{"compound": "N2O* → N2* + O* step on ruthenium(0001) carrying 3.1 preadsorbed N,N'-dimethylacetamidinate (Me-amd) ligands per nm²", "system": "1.59 nm² cell, Me-amd: N,N'-dimethylacetamidinate", "method": "harmonic transition-state theory on RPBE//rev-vdW-DF2", "remark": "the saddle has no imaginary mode on a rigid slab; the saddle is mainly another motion than the bond's breaking; the reactant is unbound in this method, so this means little", "log10 of the forward rate constant in s⁻¹ at 200 °C": 12.9, "log10 of the forward rate constant in s⁻¹ at 300 °C": 12.9, "log10 of the forward rate constant in s⁻¹ at 400 °C": 12.9}
{"compound": "bare Cu(100)", "system": "surface Cu atom (bonded to 8 Cu, and to C and In of the adsorbate; 0.2 Å above the adsorbate-free surface's top heavy atom; one of 2 alike) beside reacted InMe3 (split into CH3In (on Cu) and 2 × CH3 (on Cu)), coverage 0.99 per nm²", "method": "PBEsol ΔSCF on r2SCAN+rVV10 geometries", "remark": "its lab check passed, but had no case like this; other products may be lower", "Cu 2p3/2 core-level binding energy relative to EF (calibrated against one experimental peak) [eV]": 932.78, "Cu 2p3/2 relative binding energy (substrate line set to zero) [eV]": -0.03}
{"compound": "antipolar Pbca phase of HfO2 with Sc substituted on 6.25% of the cation sites and 1.56% of the O sites vacant for charge compensation", "system": "polar-phase (111) in-plane lattice, ε∥ = -3%, this phase in its lowest-energy epitaxial orientation, single quasirandom Hf30Sc2O63 supercell", "method": "HSE06 on r2SCAN+rVV10 geometries", "remark": "not checked against measurements", "computed E_gap (counting any defect levels) [eV]": 5.23}
{"compound": "hydroxylated rutile SnO2(110) at terminal and bridging OH coverages of 4.7 and 4.7 per nm²", "system": "reaction O-ZnMe* + H2O → O-Zn(OH)* + CH4 (co-reactant's ligand exchange; following O-H* + ZnMe2 → O-ZnMe* + CH4; the grafted Zn is bonded to one O and one OH of the surface), 1.29 nm² slab cell", "method": "r2SCAN+rVV10", "remark": "sensitive to the slab's thickness", "d(H–C) at the TS (bond formed) [Å]": 1.43, "d(Zn–O) at the TS (bond formed) [Å]": 2.09, "TS bond length of the O–H bond that is cleaved [Å]": 1.25, "TS bond length of the Zn–C bond that is cleaved [Å]": 2.12, "lower bound on the imaginary vibrational wavenumber of the transition state [cm-1]": 1363}
{"compound": "the reaction Ir(C2H4)2(Cp)* → Ir(cyclo[CCHCHCHCH])(C2H4)2* + H* on Ir(111) precovered with 5.6 CO per nm²", "system": "1.61 nm² cell", "method": "rev-vdW-DF2", "C-H separation at the saddle point for the dissociating bond [Å]": 1.52, "imaginary frequency of the transition state (magnitude, rigid slab) [cm-1]": 584, "net QTAIM charge on the adsorbate in the transition state [e]": 0.31, "zero-point energy correction to the forward activation energy [eV]": -0.17}
{"compound": "nickel disilicide", "space_group": "Fm-3m", "system": "vacancy-assisted copper migration, Si-substitutional, in a pair with V_Si, rich limits at Δμi = 0 or zero vacancy formation energy, whichever is reached first, without other compounds", "method": "optB86b-vdW on r2SCAN geometries", "remark": "the same calculation in r2SCAN missed its lab check; diffusion in real samples may be far faster", "diffusion activation energy at the equilibrium vacancy concentration under Ni-rich conditions [eV]": 1.71, "diffusion activation energy at the equilibrium vacancy concentration under Si-rich conditions [eV]": 2.20}
{"compound": "oxidation of the Ga–P bond in the GaP cluster model Ga(OH)2(H2O)-PH2 by H2O2 in aqueous solution", "system": "with 4 extra water molecules treated explicitly, 1 mol L⁻¹ etchant, oxidation via a multistep mechanism", "method": "ωB97M-V/C-PCM//B3LYP-D4", "remark": "this method missed its lab check; the change with temperature is unreliable; probably too high, as this functional overestimates saddles with a long O-O bond; the metal has fewer neighbors than in many solids, so may react far more easily than its film; the metal may hold too few waters; ωB97M-V's barriers on metals are below measured ones", "log10 of the reaction rate per bond in 1/s from the Eyring equation at 80 °C with 1 M etchant": -3.0}
{"compound": "strontium fluoride", "space_group": "Fm-3m", "system": "fluorite structure, (001)[110] shear, other stress components relaxed", "method": "r2SCAN", "minimum phonon frequency over q-points commensurate with a small supercell at a shear strain of 14% (excluding acoustic modes at Γ, imaginary given as negative) [THz]": 2.51, "minimum phonon frequency over q-points commensurate with a small supercell at a shear strain of 21% (excluding acoustic modes at Γ, imaginary given as negative) [THz]": 0.82}